tetragonal CuAgBr2 [No. 115] by PBEsol (remark: doubtful: the cell and its end members may not have kept one structure) => ΔE_mix vs. F-43m AgBr and F-43m CuBr 5.466 meV per atom